First-principles data

amorphous SiO₂ surface bearing 4.1 OH groups per nm², bis(acetylacetonato)dicarbonylruthenium adsorbed on a full inhibitor layer of bis(dimethylamino)dimethylsilane (bound by SiMe2(NMe2)2 + H* → SiC4H12N* + C2H7N; 2.1 per nm²), 1.45 nm² periodic slab model by r2SCAN+rVV10 (remark: one patch of a glass that a learned potential made; the slab has a lower form) => shortest distance from the molecule's H to the surface's O 2.44 Å, height of the precursor's Ru above the undisturbed layer's top heavy atom 3.0 Å, net Bader charge of the adsorbed molecule -0.01 e
amorphous TiO2 with 4.1 OH per nm², tricarbonyl(trimethylenemethane)ruthenium adsorbed on a full inhibitor layer of pyridine (bound by pyridine + H* → C5H6N*; 1.4 per nm²), 1.46 nm² cell by r2SCAN+rVV10 (remark: one patch of a glass that a learned potential made; the reference layer relaxed to a lower form) => shortest distance from the molecule's H to the surface's O 2.42 Å, height of the precursor's Ru above the undisturbed layer's top heavy atom 0.8 Å, net Bader charge of the adsorbed molecule -0.01 e